When a Cl atom (bonded to Ta; Cl-Ta 2.22 Å) of intact adsorbed TaCl5 on bare (0001)-oriented β-Si<sub>3</sub>N<sub>4</sub> surface (θ = 0.67 nm⁻²) is calculated with r2SCAN+rVV10 (remark: the surface is metastable, as it has a lower form; partly dissociated, with a bond stretched by over 18%), the height above the adsorbate-free surface's top heavy atom is 1.8 Å.

When a Br atom (bonded to 3 Ir of the surface; Br-surface Ir 2.54 to 2.80 Å) of reacted SiBr4 (split into Br2Si (on Ir and O) and 2 × Br (on Ir)) on O-covered Ir(111) (0.25 ML, fcc sites, 2×2) (θ = 0.98 nm⁻²) is calculated with r2SCAN+rVV10 (remark: other products may be lower), the height above the adsorbate-free surface's top heavy atom is 1.0 Å.

We ran r2SCAN+rVV10 on a Cl atom (in Cl4W; bonded to W, and to 2 Co of the surface; Cl-W 2.40 Å, Cl-surface Co 2.53 to 2.61 Å) of reacted WCl6 (split into Cl4W (on Co) and 2 × Cl (on Co)) on bare Co(0001) surface (θ = 1.19 nm⁻²) (remark: other products may be lower) and found that its height above the adsorbate-free surface's top heavy atom is 2.3 Å.

We ran r2SCAN+rVV10 on an F atom (in C5HF6O2; bonded to C; F-C 1.35 Å; one of 3 alike) of reacted hexafluoroacetylacetone (enol) (split into C5HF6O2 (on Hf and O) and H (on O)) on bare monoclinic HfO2(001) (coverage 0.95 per nm²) (remark: the surface is metastable, as it has a lower form; other products may be lower) and found that its height above the adsorbate-free surface's top heavy atom is 3.7 Å.

We ran r2SCAN+rVV10 on a Cl atom (bonded to Hf; Cl-Hf 2.41 Å) of intact adsorbed HfCl4 on wurtzite ZnO(10-10) fluorinated to 11.9 F/nm² (θ = 0.75 nm⁻²) (remark: the surface is metastable, as it has a lower form; at best metastable, as a reacted form is lower; a bond of the surface opens) and found that its height above the adsorbate-free surface's top heavy atom is 0.6 Å.